tetragonal Y4Sc (I4/m, No. 87), lattice fixed to that of La4Sc
functional: r2SCAN
ρph(300 K) in the ab plane: 103.9 μΩ-cm
c-axis electron-phonon resistivity at 300 K: 82.14 μΩ-cm
EPC constant λ: 0.772
electron mean free path at 300 K: 1.562 nm

tetragonal ScNi2P2 (I4/mmm, No. 139)
functional: r2SCAN
ρph(300 K) in the ab plane: 19.45 μΩ-cm
c-axis electron-phonon resistivity at 300 K: 12.94 μΩ-cm
EPC constant λ: 0.242
electron mean free path at 300 K: 10.53 nm

TaNbPdNi (P4mm)
functional: r2SCAN
ρph(300 K) in the ab plane: 17.63 μΩ-cm
c-axis electron-phonon resistivity at 300 K: 24.26 μΩ-cm
EPC constant λ: 0.374
electron mean free path at 300 K: 7.787 nm

rhombohedral BaCu2In (R-3m, No. 166), lattice fixed to that of BaPt2In
functional: r2SCAN
ρph(300 K) in the ab plane: 24.81 μΩ-cm
c-axis electron-phonon resistivity at 300 K: 148.6 μΩ-cm
EPC constant λ: 0.654
electron mean free path at 300 K: 4.668 nm

tetragonal TiIr2Au (P4/mmm, No. 123), lattice fixed to that of TiIr2Cu
functional: PBEsol
ρph(300 K) in the ab plane: 11.09 μΩ-cm
c-axis electron-phonon resistivity at 300 K: 14.06 μΩ-cm
EPC constant λ: 0.249
electron mean free path at 300 K: 9.423 nm

trigonal NbWMo (P3m1, No. 156)
functional: r2SCAN
ρph(300 K) in the ab plane: 4.366 μΩ-cm
c-axis electron-phonon resistivity at 300 K: 4.259 μΩ-cm
EPC constant λ: 0.234
electron mean free path at 300 K: 19.62 nm

tetragonal Rh3Al (P4/mbm, No. 127)
functional: PBEsol
ρph(300 K) in the ab plane: 19.64 μΩ-cm
c-axis electron-phonon resistivity at 300 K: 15.33 μΩ-cm
EPC constant λ: 0.334
electron mean free path at 300 K: 5.764 nm

trigonal ZrTiN2 (P-3m1, No. 164)
functional: r2SCAN
ρph(300 K) in the ab plane: 41.37 μΩ-cm
c-axis electron-phonon resistivity at 300 K: 12.46 μΩ-cm
EPC constant λ: 0.483
electron mean free path at 300 K: 6.099 nm

HfVCS (P-6m2), on the lattice of HfNbCS
functional: PBEsol
ρph(300 K) in the ab plane: 75.06 μΩ-cm
c-axis electron-phonon resistivity at 300 K: 148.8 μΩ-cm
EPC constant λ: 1.000
electron mean free path at 300 K: 1.737 nm

hexagonal Ti4AuC2Sb (P-6m2, No. 187)
functional: r2SCAN
ρph(300 K) in the ab plane: 31.39 μΩ-cm
c-axis electron-phonon resistivity at 300 K: 45.40 μΩ-cm
EPC constant λ: 0.371
electron mean free path at 300 K: 5.194 nm

YAu2Al2 (I4/mmm)
functional: r2SCAN
ρph(300 K) in the ab plane: 14.48 μΩ-cm
c-axis electron-phonon resistivity at 300 K: 19.99 μΩ-cm
EPC constant λ: 0.526
electron mean free path at 300 K: 7.389 nm

trigonal SrMgCu2Si2 (P-3m1, No. 164), lattice fixed to that of SrMgPt2Si2
functional: PBEsol
ρph(300 K) in the ab plane: 16.94 μΩ-cm
c-axis electron-phonon resistivity at 300 K: 28.81 μΩ-cm
EPC constant λ: 0.364
electron mean free path at 300 K: 8.437 nm

tetragonal W4Cu (I4/mmm, No. 139)
functional: r2SCAN
ρph(300 K) in the ab plane: 79.16 μΩ-cm
c-axis electron-phonon resistivity at 300 K: 64.98 μΩ-cm
EPC constant λ: 0.950
electron mean free path at 300 K: 2.992 nm

hexagonal HfSi2 (P6422, No. 181), lattice fixed to that of TaSi2
functional: r2SCAN
ρph(300 K) in the ab plane: 11.18 μΩ-cm
c-axis electron-phonon resistivity at 300 K: 14.95 μΩ-cm
EPC constant λ: 0.359
electron mean free path at 300 K: 10.71 nm
observed: unstrained HfSi2 (Cmcm): resistivity 45 μΩ cm (single crystal, high-purity bulk); unstrained HfSi2 (orthorhombic, Cmcm): resistivity 60 μΩ cm (298 K)

tetragonal AgPt (P4/mmm, No. 123), 1/1 SL
functional: r2SCAN
ρph(300 K) in the ab plane: 6.073 μΩ-cm
c-axis electron-phonon resistivity at 300 K: 10.12 μΩ-cm
EPC constant λ: 0.342
electron mean free path at 300 K: 17.01 nm

hexagonal Hf4GaSnN2 (P-6m2, No. 187)
functional: r2SCAN
ρph(300 K) in the ab plane: 19.45 μΩ-cm
c-axis electron-phonon resistivity at 300 K: 49.84 μΩ-cm
EPC constant λ: 0.491
electron mean free path at 300 K: 5.974 nm

ZrTa2AlC2 (P63/mmc)
functional: r2SCAN
ρph(300 K) in the ab plane: 14.48 μΩ-cm
c-axis electron-phonon resistivity at 300 K: 53.71 μΩ-cm
EPC constant λ: 0.290
electron mean free path at 300 K: 10.48 nm

trigonal PdPtSb2 (P-3m1, No. 164)
functional: r2SCAN
ρph(300 K) in the ab plane: 17.52 μΩ-cm
c-axis electron-phonon resistivity at 300 K: 23.05 μΩ-cm
EPC constant λ: 0.675
electron mean free path at 300 K: 6.539 nm

tetragonal Zr4TiGa (P4/mmm, No. 123)
functional: r2SCAN
ρph(300 K) in the ab plane: 56.85 μΩ-cm
c-axis electron-phonon resistivity at 300 K: 130.2 μΩ-cm
EPC constant λ: 1.174
electron mean free path at 300 K: 2.035 nm

Sc2GeSe (R-3m)
functional: r2SCAN
ρph(300 K) in the ab plane: 24.41 μΩ-cm
c-axis electron-phonon resistivity at 300 K: 27.35 μΩ-cm
EPC constant λ: 0.127
electron mean free path at 300 K: 19.52 nm

TiSb2 (P4/nmm)
functional: r2SCAN
ρph(300 K) in the ab plane: 40.42 μΩ-cm
c-axis electron-phonon resistivity at 300 K: 312.3 μΩ-cm
EPC constant λ: 0.534
electron mean free path at 300 K: 4.325 nm

tetragonal Ba2P (I41/amd, No. 141)
functional: PBEsol
remark: doubtful
ρph(300 K) in the ab plane: 60.94 μΩ-cm
c-axis electron-phonon resistivity at 300 K: 82.49 μΩ-cm
EPC constant λ: 0.252
electron mean free path at 300 K: 6.026 nm

tetragonal ZnZr2Sn (I4/mmm, No. 139), lattice fixed to that of MgZr2Sn
functional: r2SCAN
ρph(300 K) in the ab plane: 19.16 μΩ-cm
c-axis electron-phonon resistivity at 300 K: 56.78 μΩ-cm
EPC constant λ: 0.515
electron mean free path at 300 K: 6.476 nm

hexagonal ZrTaAlC (P63mc, No. 186)
functional: r2SCAN
ρph(300 K) in the ab plane: 17.25 μΩ-cm
c-axis electron-phonon resistivity at 300 K: 21.29 μΩ-cm
EPC constant λ: 0.279
electron mean free path at 300 K: 10.36 nm

hexagonal SrCu2Ga3 (P6/mmm, No. 191), lattice fixed to that of SrPd2Ga3
functional: r2SCAN
ρph(300 K) in the ab plane: 16.18 μΩ-cm
c-axis electron-phonon resistivity at 300 K: 12.52 μΩ-cm
EPC constant λ: 0.470
electron mean free path at 300 K: 9.287 nm

trigonal Ta4Nb5 (P-3m1, No. 164), lattice fixed to that of Ta4W5
functional: PBEsol
ρph(300 K) in the ab plane: 14.77 μΩ-cm
c-axis electron-phonon resistivity at 300 K: 15.37 μΩ-cm
EPC constant λ: 0.997
electron mean free path at 300 K: 3.337 nm

tetragonal CuInSb (P4/nmm, No. 129)
functional: r2SCAN
ρph(300 K) in the ab plane: 9.975 μΩ-cm
c-axis electron-phonon resistivity at 300 K: 13.39 μΩ-cm
EPC constant λ: 0.461
electron mean free path at 300 K: 10.80 nm

hexagonal CaRhAl (P-62m, No. 189)
functional: r2SCAN
ρph(300 K) in the ab plane: 25.64 μΩ-cm
c-axis electron-phonon resistivity at 300 K: 33.95 μΩ-cm
EPC constant λ: 0.354
electron mean free path at 300 K: 7.461 nm

tetragonal TaRh4Al5 (P4/mmm, No. 123), lattice fixed to that of TaNi4Al5
functional: PBEsol
ρph(300 K) in the ab plane: 8.599 μΩ-cm
c-axis electron-phonon resistivity at 300 K: 11.93 μΩ-cm
EPC constant λ: 0.166
electron mean free path at 300 K: 25.51 nm

hexagonal TiAs (P63/mmc, No. 194), under 2.5 GPa pressure
functional: r2SCAN
ρph(300 K) in the ab plane: 31.14 μΩ-cm
c-axis electron-phonon resistivity at 300 K: 42.29 μΩ-cm
EPC constant λ: 0.182
electron mean free path at 300 K: 7.205 nm

trigonal TiNbGaC (P-3m1, No. 164)
functional: r2SCAN
ρph(300 K) in the ab plane: 22.88 μΩ-cm
c-axis electron-phonon resistivity at 300 K: 146.8 μΩ-cm
EPC constant λ: 0.273
electron mean free path at 300 K: 8.014 nm

tetragonal ScTiAg (P4/nmm, No. 129)
functional: r2SCAN
ρph(300 K) in the ab plane: 40.60 μΩ-cm
c-axis electron-phonon resistivity at 300 K: 73.30 μΩ-cm
EPC constant λ: 0.616
electron mean free path at 300 K: 3.062 nm